Calculated properties

aminated (001) surface of monoclinic HfO₂ with 3.8 bridging NH₂ and 3.8 bridging OH groups per nm², surface Hf atom (bonded to 5 O and N, and to N of the adsorbate; 1.2 Å below the adsorbate-free surface's top heavy atom) beside reacted Sn(NMe2)4 (turned into C8H25N4Sn (with H from the slab, on Hf and N)), adsorbate coverage of 0.95 per nm² by r2SCAN ΔSCF on r2SCAN+rVV10 geometries (remark: its lab check passed, but had no case like this; the surface is metastable, as it has a lower form; its calibration, in a metal, may not carry over; other products may be lower; less sure for a transition metal in a compound) => binding energy E_b of the hafnium 4f7/2 level with respect to the vacuum level of the surface without adsorbates (calibrated to one measured line) 20.75 eV